Calculated properties

When trigonal BrCaO6Rh (#149) is calculated with DFT-HSE06 (remark: without LO-TO splitting), the highest Γ-point phonon frequency is 714 cm-1.
We ran PET-MAD-S 1.6 (machine-learned potential) on rhombohedral Al7Au2Y3 (#166) (remark: without LO-TO splitting) and found that its highest Γ-point phonon frequency is 375 cm-1.
When monoclinic Fe2MnNi2Pt2 (#12) is calculated with PET-OMat-S (machine-learned potential) (remark: without LO-TO splitting), the highest Γ-point phonon frequency is 259 cm-1.
We ran DFT-PBEsol on orthorhombic Pd5Re (#65) (remark: without LO-TO splitting) and found that its highest Γ-point phonon frequency is 232 cm-1.
We ran PET-OMAD-S (machine-learned potential) on orthorhombic B5Bi2PSb2 (#44) (remark: without LO-TO splitting) and found that its highest Γ-point phonon frequency is 642 cm-1.
When trigonal PtSe6Sn2 (#164) is calculated with BEEF-vdW (remark: without LO-TO splitting), the highest Γ-point phonon frequency is 247 cm-1.
When Nb2Mn4GeSi (P4/mmm) is calculated with PET-OMat-S (machine-learned potential) (remark: without LO-TO splitting), the highest Γ-point phonon frequency is 352 cm-1.
We ran PET-OMAD-S (machine-learned potential) on orthorhombic K2PdS2 (#36) (remark: without LO-TO splitting) and found that its highest Γ-point phonon frequency is 323 cm-1.
We ran MACE-MPA-0 (machine-learned potential) on CsSrP (P4/nmm) (remark: without LO-TO splitting) and found that its highest Γ-point phonon frequency is 203 cm-1.
We ran DFT-PBEsol on rhombohedral Hf3NiPtZr3 (#146) (remark: without LO-TO splitting) and found that its highest Γ-point phonon frequency is 237 cm-1.
We ran PET-OMAD-S (machine-learned potential) on monoclinic Ca2GaTe4 (#11) (remark: without LO-TO splitting) and found that its highest Γ-point phonon frequency is 234 cm-1.
We ran SevenNet-l3i5 (machine-learned potential) on monoclinic Ba2La2O5 (#14) (remark: without LO-TO splitting) and found that its highest Γ-point phonon frequency is 480 cm-1.
When cubic Co2HfMg (#225) is calculated with PET-OMat-S (machine-learned potential) (remark: without LO-TO splitting), the highest Γ-point phonon frequency is 314 cm-1.
When hexagonal lanthanum oxysulphide (+4.5% (0001) biaxial strain, out-of-plane dimension fixed) is calculated with DFT-PBEsol (remark: without LO-TO splitting), the highest Γ-point phonon frequency is 411 cm-1.
When monoclinic Cu2La3Li4 (#12) is calculated with DFT-PBEsol (remark: without LO-TO splitting), the highest Γ-point phonon frequency is 340 cm-1.
When tetragonal LaMnPb2Ti (#119) is calculated with MACE-MPA-0 (machine-learned potential) (remark: not the ground state; without LO-TO splitting), the highest Γ-point phonon frequency is 193 cm-1.
We ran PET-OMAD-S (machine-learned potential) on cubic AgCl6Cs2Rh (#225) (remark: without LO-TO splitting) and found that its highest Γ-point phonon frequency is 300 cm-1.
We ran HISS on rhombohedral HfO6SiZn2 (#146) (remark: without LO-TO splitting) and found that its highest Γ-point phonon frequency is 841 cm-1.
We ran EAM (force field) on tetragonal Ag6AlNi (#123) (remark: without LO-TO splitting) and found that its highest Γ-point phonon frequency is 234 cm-1.
We ran rVV10 on C15H10O2 (P-1) (remark: without LO-TO splitting) and found that its highest Γ-point phonon frequency is 3145 cm-1.
We ran DFT-r2SCAN on monoclinic Fe7O12Si2 (#15) (remark: without LO-TO splitting) and found that its highest Γ-point phonon frequency is 848 cm-1.
We ran PET-OMat-S (machine-learned potential) on rhombohedral Al7N5P2 (#160) (remark: without LO-TO splitting) and found that its highest Γ-point phonon frequency is 774 cm-1.
When tetragonal AlCu2Ti (#123) is calculated with DFT-r2SCAN (remark: without LO-TO splitting), the highest Γ-point phonon frequency is 293 cm-1.
When rhombohedral BiCsHgNa (#160) is calculated with PET-OMat-S (machine-learned potential) (remark: without LO-TO splitting), the highest Γ-point phonon frequency is 160 cm-1.